Computed values

Na7Cu2F11 (P-1) / DFT-r2SCAN / formation energy: -2.56 eV/atom
B4 Cu1 Li2 O10 Pb2 (C2/c) / DFT-r2SCAN / formation energy: -2.13 eV/atom
Ca3 In1 N3 (P6_3/m) / DFT-r2SCAN / formation energy: -0.74 eV/atom
wurtzite cobalt(II) oxide / DFT-HSE06 / formation energy: -1.49 eV/atom [experiment: CoO (Fm-3m): formation enthalpy = -237.9 kJ/mol]
Ag1 Al1 C6 Cs2 (Amm2) / DFT-r2SCAN / formation energy: 0.32 eV/atom
B11 Be3 C2 (Cm) / DFT-r2SCAN / formation energy: -0.08 eV/atom
Ti2Ni (Cmmm) / DFT-r2SCAN / formation energy: -0.24 eV/atom [experiment: Ti2Ni (cubic, Fd-3m): formation enthalpy = -80.8 kJ/mol, or -0.279 eV/atom (298 K)]
Hg1 K2 S1 (Fm-3m) / DFT-r2SCAN / formation energy: -0.87 eV/atom
ruthenium tetraphosphide (C222_1) / DFT-PBE / formation energy: -0.45 eV/atom
Al3 La1 Ni2 (P6/mmm) / DFT-r2SCAN / formation energy: -0.59 eV/atom
Mg1 P2 (Pna2_1) / DFT-r2SCAN / formation energy: -0.48 eV/atom
La1 Na1 O12 Sr2 Ti4 (P-42m) / r2SCANh / formation energy: -3.41 eV/atom
F2 O2 Pd1 Sr2 (I4/mmm) / DFT-r2SCAN / formation energy: -2.84 eV/atom
Cs1 F8 Na1 Pb3 (Pm-3m) / DFT-PBE / formation energy: -2.39 eV/atom
K1 Sc1 Se4 Sr2 (C2/m) / DFT-r2SCAN / formation energy: -2.03 eV/atom
Li4 O8 Ti3 (C2) / DFT-r2SCAN / formation energy: -2.94 eV/atom
Al1 In1 N2 (Pmc2_1) / DFT-r2SCAN / formation energy: -0.83 eV/atom
As2 K2 W1 (Ibam) / DFT-r2SCAN / formation energy: -0.42 eV/atom
Cs1 H8 Tc1 (P-62m) / DFT-r2SCAN / formation energy: -0.12 eV/atom
Mn1 Ru1 Si1 (Pnma) / DFT-r2SCAN / formation energy: -0.53 eV/atom
Cl6 Ni1 Pt1 (R-3) / r2SCAN+U / formation energy: -0.67 eV/atom
CsFeGeO4 (C2) / r2SCAN+U / formation energy: -1.84 eV/atom
Co5 Mo7 N12 (P-31m) / DFT-r2SCAN / formation energy: -0.37 eV/atom
VO (R3m) / r2SCAN+U+rVV10 / formation energy: -2.10 eV/atom [experiment: VO (face-centred cubic, Fm-3m): formation enthalpy = -431.8 kJ/mol, or -2.238 eV/atom (298 K)]
trimanganese silicide (I4/mmm) / DFT-r2SCAN / formation energy: -0.28 eV/atom [experiment: Mn3Si (Fm-3m): formation enthalpy = -103 kJ/mol (298 K)]
LiMn2AgAs2 (P4/nmm) / DFT-r2SCAN / formation energy: -0.45 eV/atom
Be1 Fe2 Ti1 (Fm-3m) / DFT-r2SCAN / formation energy: 0.01 eV/atom
Co1 Ni3 (Pnma) / DFT-r2SCAN / formation energy: 0.02 eV/atom
Cl6 Cs1 Sr1 Y1 (P312) / DFT-PBE / formation energy: -2.39 eV/atom
Cs2 Fe2 O9 V2 (P-3m1) / r2SCAN+U / formation energy: -2.10 eV/atom
In1 S3 Si1 (Fdd2), non-spin-polarized / DFT-r2SCAN / formation energy: -0.64 eV/atom
Mg1 O6 Pt1 Te1 (P312) / r2SCAN+rVV10 / formation energy: -1.34 eV/atom